Calculated properties

With ωB97M-V//ωB97X-D3(BJ), we obtain for an intermediate of the gas-phase addition Ta((CH3)3CN)(N(CH3)2)3 + BCl3 → Ta(BCl2NC(CH3)3)(N(CH3)2)3Cl (S = 0, new bonds formed and old bonds not yet broken) (remark: not checked against measurements) a H(298 K) − ΣH(free reactants, 298 K) of -154.9 kJ/mol.
Calculations on the product complex of the gas-phase ligand exchange MoO2(acac)2 + SiH2I2 → MoO2(acac)I + SiH2IOC(CH3)(CHC(CH3)(O)) (singlet; acac: acetylacetonate) with PW6B95-D3(BJ)//ωB97X-D3(BJ) (remark: not checked against measurements) yield a H(298 K) − ΣH(free reactants, 298 K) of -56.9 kJ/mol.
Calculations on the reactant complex of the gas-phase oxidative addition IrH(PF3)3 + CH3OH → IrH2(CH3O)(PF3)3 (singlet) with ωB97M-V//ωB97X-D3(BJ) (remark: not checked against measurements; strong spin-orbit coupling is left out) yield a H(298 K) − ΣH(free reactants, 298 K) of -41.3 kJ/mol.